Calculated properties

We ran LDA on Al₅LiIr₆ [No. 65] (uniaxial strain ε = +0.5% along [001]) and found that its near-Fermi-level density of states (DOS, window half-width ≈ 0.4 eV) is 0.208 states/eV per atom.
We ran PET-MAD-S 1.6 (machine-learned potential) on Nb₅Ta₄ [No. 164] and found that its cell volume per atom is 18.2 Å³ per atom.
When B1 hafnium mononitride is calculated with MACE-MPA-0 (machine-learned potential), the elastic Debye temperature θD is 449.3 K. Experimentally, it has a Debye temperature of 421 K (calorimetric).
We ran PET-OMAD-S (machine-learned potential) on Sn2Cd3Se2Te3 [C2/m] and found that its softest optical mode frequency at q = 0 (negative if unstable) is 19.45 cm-1.
We ran PBEsol on Nb2MoAs6 [C222] and found that its near-Fermi-level density of states (DOS, window half-width ≈ 0.2 eV) is 0.452 states/eV per atom.
When Co₃W [No. 166] is calculated with PBEsol+DMFT, the largest screened d-shell local moment in the paramagnetic phase is 0.234 μB, the maximum short-time (τ = 0) d-shell moment is 1.463 μB and the quasiparticle mass enhancement factor m*/mb is 1.501.
We ran PBEsol on Mo4Co4SiGe3 [P-43m] and found that its calculated VBM–CBM gap is 0.00 eV.
When ordered BeBr₁.₅I₀.₅ [No. 8] is calculated with MACE-MPA-0+D3(BJ) (machine-learned potential), the arithmetic mean of the Voigt and Reuss shear moduli is 6.87 GPa, the polycrystalline Young's modulus (Hill) is 16.60 GPa and the VRH Poisson's ratio is 0.209.